* Ba2PtHg [Fm-3m]: PBEsol with the coupling to phonons Sommerfeld coefficient γ 11.79 mJ/(mol K²)
* 4H-PbI2 [P63mc]: r2SCAN, of the electrons alone birefringence 0.310, refractive index 2.366 [experiment: PbI2 (P-3m1): refractive index = 2.7]
* Ac2CoRhO6 [R-3]: r2SCAN+U energy of formation -2.51 eV per atom
* TlSbS2 [R-3m]: HSE calculated band gap 0.60 eV [experiment: TlSbS2 (P-1): band gap = 1.54 eV (300 K, indirect, electroabsorption)]
* CsAu(OH)2 [C2]: HSE calculated band gap 4.41 eV
* double perovskite Sr2CaUO6: r²SCAN ratio of the lattice thermal conductivity in r2SCAN at 300 K in the best direction to that in the worst 1.2, lattice thermal conductivity in r2SCAN at 300 K in the worst direction 2.73 W/(m K), mean width of the phonons, as a share of their frequency, in r2SCAN at 300 K 3.4 %, lattice thermal conductivity in its best direction at 300 K by the Boltzmann equation in r2SCAN 3.29 W/(m K), free path beyond which half of the heat is carried at 300 K by the Boltzmann equation in r2SCAN 39.3 nm, mean lattice thermal conductivity with one isotope of each element at 300 K by the Boltzmann equation in r2SCAN 2.98 W/(m K)
* Cd2TeI2 [I-4m2]: r2SCAN+rVV10 exfoliation energy 12.1 meV/Å²
* RbH [P63/mmc]: a calculation of effective masses (r2SCAN on HSE06's structure, without spin-orbit coupling) hole mass in the lightest direction 0.50 mₑ, hole mass in the heaviest direction 5.51 mₑ, holes' distance to the next band at their edge 1.85 eV, electrons' least distance to the next band, among the states near their edge 2.78 eV, holes' least distance to the next band, among the states near their edge 1.24 eV
* Ag2In3Pb [Fmm2]: r²SCAN density 9.05 g/cm³, energy above competing phases 43 meV/atom, cohesive energy 2.63 eV/atom, states at Fermi level 0.35 per eV per atom
* Zr2Ag2Tl [I4/mmm]: r2SCAN, for the best-conducting or the mean polarisation (remark: above a zero of ε1 at 1.89 eV that is too damped to count) energy of the lowest plasmon for the best-conducting or the mean polarisation 11.59 eV
* Pb2(BO3)I [P321]: r²SCAN energy of formation -1.72 eV per atom
* LaPt2Zn2 [I4/mmm]: GGA-PBEsol calculated band gap 0.00 eV
* Ca7H12Cl2 [P-6]: r²SCAN calculated band gap 4.25 eV
* Mo3Se2S4 [P-62m]: HSE calculated least direct gap 1.83 eV
* Lu3In3SnTe7 [R3]: HSE calculated band gap 1.31 eV
* MgRhBi [P-62m]: a learned potential, which relaxed it where DFT didn't volume, as a learned potential alone relaxes it 19.32 Å³ per atom, formation energy, as a learned potential alone relaxes it -0.281 eV per atom, energy above rivals, as a learned potential alone relaxes it 83 meV per atom